tetragonal LaMn$_{2}$Si$_{2}$C (P4/mmm), non-spin-polarized by LDA (VWN) => computed band gap 0.00 eV
MgZr3Ir2NiZn2 (Amm2) by r2SCAN => density of states within about 0.2 eV of the Fermi level 0.666 states/eV per atom
tetragonal EuOBr (europium(III) oxybromide) (P4/nmm) by rev-vdW-DF2 => net moment 2.00 μB per atom
TaNbAu8 (P4/m) by HSE06 => density of states within about 0.2 eV of the Fermi level 0.573 states/eV per atom
tetragonal Hg$_{4}$SSe$_{2}$Te (I$\bar{4}$2m) by PET-MAD-S 1.6 (machine-learned potential) => lowest optical phonon at the zone centre (negative if imaginary) 20.54 cm⁻¹
cubic Zr-Fe-Co compound ZrFeCo$_{4}$ (F$\bar{4}$3m) by PBEsol => density of states within about 0.2 eV of the Fermi level 1.092 states/eV per atom, spin polarisation near the Fermi level -63.45 %, largest spin moment on one atom 2.754 μB
SiAsS3 (C2/m) by HSE06 => computed band gap 2.40 eV
Au7Ag2 (P-31m) by HSE06 => bulk modulus 135 GPa
Ga2Al2Se3S (P3m1), at 4 GPa by rev-vdW-DF2 => volume 22.0 Å³ per atom
BaPdAuGa (R3m), on the lattice of BaPdCuGa by r2SCAN+SOC => computed band gap 0.00 eV
rhombohedral Hf-Ru-Zn compound Hf$_{3}$Ru$_{4}$Zn (R$\bar{3}$m), biaxially strained by +3% in the (0001) plane by WC => computed band gap 0.00 eV
orthorhombic Hg$_{6}$ZnCd$_{5}$Se$_{4}$Te$_{8}$ (Fmm2), strained +1.2% in shear between [100] and [010] by PBEsol+D3(BJ) => computed band gap 0.00 eV
trigonal Ir-Cu-Al compound Ir$_{4}$Cu$_{5}$Al$_{3}$ (P3m1) by r2SCAN => density of states within about 0.4 eV of the Fermi level 0.504 states/eV per atom
WAlO4 (C2/m), +3% biaxial strain in the (100) plane by LDA (remark: doubtful) => hole mass (harmonic mean over directions) 4.818 m_e
rhombohedral Ca-Zn-Pb compound Ca$_{4}$ZnPb$_{2}$ (R$\bar{3}$m) by r2SCAN => volume 31.4 Å³ per atom
rhombohedral elemental sulfur, pressure: 4 GPa by HSE06+BSE => binding energy of the lowest direct exciton 0.309 eV, refractive index at 589 nm with excitons 2.902 [measured: S (Fddd) at ambient pressure: refractive index = 2.038 (native sulphur)]